Calculations on a C atom (bonded to H, C and N; one of 2 alike) of intact adsorbed 1,3-dimethylimidazol-2-ylidene on H-terminated Si0.5Ge0.5(100)-(2×1) (one H per dimer atom) (coverage 0.82 per nm²) with r2SCAN on r2SCAN+rVV10 geometries (remark: one random arrangement of the alloy; at best metastable, as a reacted form is lower; a bond of the surface opens) yield a Q_Bader of C (ground state) of 0.45 e.

With r2SCAN on r2SCAN+rVV10 geometries, we obtain for a C atom (bonded to 3 H and C) of intact adsorbed Si(nPr)Cl3 on HfO2(-111) (monoclinic, hydroxylated, 2.3 terminal OH nm⁻² + 2.3 bridging OH nm⁻²) (coverage 0.76 per nm²) (remark: at best metastable, as a reacted form is lower) a Q_Bader of C (ground state) of 0.04 e, a Bader charge on C in the core-hole state, including the charge of the hole of -1.08 e and an increase in the adsorbate's Bader electron population with the core hole (an overestimate of the charge transfer) of 0.08.

Calculations on a C atom (bonded to F and 2 C, and to Si of the surface; one of 2 alike) of intact adsorbed hexafluorobutadiene on bare Si(100), with buckled dimers (p(2×2)) (coverage 0.85 per nm²) with r2SCAN on r2SCAN+rVV10 geometries yield a Q_Bader of C (ground state) of 0.09 e, a Bader charge on C in the core-hole state, including the charge of the hole of -0.47 e and an increase in the adsorbate's Bader electron population with the core hole (an overestimate of the charge transfer) of 0.51.

Calculations on a C atom (in C6H20HfLaN3O2; bonded to 3 H, N and La) of the adsorbed product of the step La-O-H* + Hf(NMe2)4 → La-O-Hf(NMe2)3* + HNMe2 (earlier: LaCp3 binds at O-H and loses Cp as CpH, then H2O replaces the grafted group's Cp with OH, releasing CpH (twice)) on SiO2(101) (α-cristobalite, single SiOH: 4.9 nm⁻²) (coverage 0.61 per nm²) with r2SCAN on r2SCAN+rVV10 geometries (remark: the product may have lower forms; less sure, as electrons probably drifted into a level that the hole pulls down) yield a Bader charge on C in the core-hole state, including the charge of the hole of -0.79 e and an increase in the adsorbate's Bader electron population with the core hole (an overestimate of the charge transfer) of 0.10.